Calculated properties

1. rhombohedral Zr7Rh6 (R-3m): r2SCAN crystal density 8.892 g/cm³, nearest-neighbor distance averaged over all atoms 2.734 angstrom, a-axis lattice constant 5.489 angstrom, unit cell dimension c 26.97 angstrom, avg. 1NN shell distance (Zr site) 3.072 angstrom
2. tetragonal Nb4CrOsB4 (P4/m): PBEsol crystal density 9.536 g/cm³, nearest-neighbor distance averaged over all atoms 2.184 angstrom, a-axis lattice constant 5.910 angstrom, unit cell dimension c 3.276 angstrom, average of the 12 shortest interatomic distances from the Os site 2.633 angstrom
3. hexagonal lithium monoboride (LiB) (P63/mmc): PBEsol crystal density 1.386 g/cm³, nearest-neighbor distance averaged over all atoms 1.989 angstrom, a-axis lattice constant 3.972 angstrom, unit cell dimension c 3.113 angstrom, average of the 6 shortest interatomic distances from the Li site 2.422 angstrom
4. rhombohedral HgBeS2 (R3m): PBEsol crystal density 5.896 g/cm³, nearest-neighbor distance averaged over all atoms 2.193 angstrom, a-axis lattice constant 3.732 angstrom, unit cell dimension c 19.18 angstrom, average of the 4 shortest interatomic distances from the Be site 2.188 angstrom